Calculated properties

- Pb adatom on Ir(111): transition-state theory on r²SCAN+rVV10 (remark: this method missed its lab check on barriers) adatom hop rate per path along the easy diffusion direction at 25 °C 2.2e+10 s⁻¹
- isolated Mo_ad on Ag(111) (biaxial tension, ε = 1.5%): transition-state theory on RPBE with r²SCAN+rVV10's prefactor (remark: not checked against measurements; only a scale, as the barrier is under 3 kT) adatom hop rate per path along the easy diffusion direction at 25 °C 4e+11 s⁻¹, adatom hop rate per path along the easy diffusion direction at 100 °C 5e+11 s⁻¹, adatom hop rate per path along the easy diffusion direction at 250 °C 6.4e+11 s⁻¹, adatom hop rate per path along the easy diffusion direction at 400 °C 7.3e+11 s⁻¹
- one Ni adatom on the Au(111) surface biaxially compressed by 3%: transition-state theory on PBEsol (remark: not checked against measurements; the adatom is metastable, as it's lower once it enters or rearranges the surface; the prefactor is assumed, and may be tenfold off) adatom hop rate per path along the easy diffusion direction at 25 °C 1.3e+11 s⁻¹, adatom hop rate per path along the easy diffusion direction at 100 °C 3.5e+11 s⁻¹
- a single Au adatom on Ru(0001) under 1.5% of biaxial tension: transition-state theory on PBEsol with r²SCAN+rVV10's prefactor (remark: not checked against measurements; only a scale, as the barrier is under 3 kT) adatom hop rate per path along the easy diffusion direction at 250 °C 6.9e+10 s⁻¹, adatom hop rate per path along the easy diffusion direction at 400 °C 1.3e+11 s⁻¹